First-principles data

Calculations on a slab model of the tetragonal ZrO$_{2}$ (101) surface (P42/nmc, free-standing, 6 cation layers) (indexing cell: 3.6 × 3.6 × 5.2 Å, surfaces: bare, defects per 45 Å² cell: 1 Mg_Zr and 1 V_O, dopant position: second cation layer) with LDA on r2SCAN+rVV10 geometries (remark: not checked against measurements) yield a Mg incorporation energy from rock salt MgO with monoclinic ZrO$_{2}$ formed of 0.381 eV per Mg and a doping-induced change in the vacuum level difference (dopant-side surface minus opposite surface) of -0.89 eV.
Calculations on a substrate-free ultrathin film of anatase-type TiO$_{2}$ (parent space group I41/amd, (101) orientation, 6 cation layers) (2×1 cell, bare faces, 1 magnesium in place of titanium and 1 oxygen vacancy per 39 Å² cell, dopants in the middle layers) with r2SCAN+rVV10 (remark: not checked against measurements) yield a solution energy (taking up rock-salt MgO and giving off rutile TiO2) of 1.607 eV per Mg and an absolute value of the change in the vacuum potential jump on dopant incorporation of 0.06 eV.
With LDA on r2SCAN+rVV10 geometries, we obtain for a freestanding Ga$_{2}$O$_{3}$ membrane with (100) faces and 6 cation layers, taken from the β polymorph (C2/m) ((hkl) relative to a 12.2 Å × 3.0 Å × 5.8 Å cell, 2 × 1 in-plane supercell, adsorbate-free, 2 Mg on Ga sites with 1 V_O per 35 Å² cell, dopants in the first cation layer) (remark: not checked against measurements) a solution energy (taking up rock-salt MgO and giving off β-Ga2O3) of 0.640 eV per Mg and a doping-induced change in the vacuum level difference (dopant-side surface minus opposite surface) of -0.31 eV.